Calculated properties

crystal & symmetry & case & method & remark & result \\
\hline
TaN & P-62m & Ca substituting for Ta (3-fold site), 1 in 18 & r2SCAN & - & lattice constant a 5.224 Å; c-axis lattice parameter 2.914 Å; avg. dopant–NN distance (3 neighbors) 2.193 Å; relative change in volume per atom 1.073 % \\
AlAg2Mn2S6(010) slab & C2/m & film thickness 15.2 Å & HSE06 & doubtful: it includes the strain energy of another functional's geometry & surface formation energy 0.29 J m⁻² \\
Ir5Ta(100) slab & Cmmm & film thickness 5.8 Å & BLYP & - & near-Fermi-level density of states (DOS, window half-width ≈ 0.2 eV) 1.180 states/eV per atom \\
keatite (SiO2) & P43212 & Se substituting for Si (site 1 of 2), 1 in 12 & r2SCAN+rVV10 & - & substitution energy 8.29 eV \\
Al3CoTi4(010) slab & Cm & film thickness 6.0 Å & PBEsol & doubtful: the cells may differ in a second way, such as a distortion that only some of them made, so their differences needn't come from the stated change & work function φ 3.97 eV \\
GaIn4P2As3(100) slab & C2 & film thickness 4.7 Å & PET-MAD-S 1.6 (machine-learned potential) & - & surface formation energy 0.99 J m⁻² \\
Cu2Ca6N4SO & I4/mmm & - & r2SCAN & - & density ρ 3.426 g/cm3; average distance from each atom to its closest neighbor 2.177 Å; lattice constant a 5.128 Å; c-axis lattice parameter 17.39 Å; O–neighbour distance averaged over the 6 closest atoms 2.478 Å; S–neighbour distance averaged over the 6 closest atoms 2.597 Å \\
Zr2MgN3 & Pnma & Zn atom occupying a Mg lattice site, sublattice concentration 1/8 & PBEsol & - & near-Fermi-level density of states (DOS, window half-width ≈ 0.4 eV) 0.168 states/eV per atom \\
SrSnS2 & Pmc21 & P substituting for S (next to 4 Sn and 2 Sr), 1 in 16 & rMS-RPBEl & doubtful: it includes the strain energy of another functional's geometry & substitution energy 1.52 eV \\
Si7C3 & I-4m2 & neutral Si vacancy (site 3 of 4), 50-atom cell, C-rich & PET-OMat-S (machine-learned potential) & - & E_f -2.80 eV \\
Ga5IrZr3 & P-62m & - & r2SCAN+SOC & - & computed band gap E_g 0.00 eV \\
Mg4PtCu & I422 & neutral Cu vacancy, 48-atom cell & r2SCAN+SOC & - & near-Fermi-level density of states (DOS, window half-width ≈ 0.4 eV) 0.372 states/eV per atom \\
ordered LaIn0.5Ga0.5(110) slab & P4/mmm & film thickness 10.7 Å & HSE06 & - & computed band gap E_g 0.00 eV \\
AlCu2Ca(11-20) slab & R3m & film thickness 6.3 Å & HSE06 & - & work function φ 3.47 eV \\
Ti2TeSe6 & - & Po atom occupying a Te lattice site in a sheet, sublattice concentration 1/5 & PBEsol & - & EA 5.20 eV \\
Co3Ti7 & P6_3mc & - & MS-PBEl & - & near-Fermi-level density of states (DOS, window half-width ≈ 0.4 eV) 1.194 states/eV per atom \\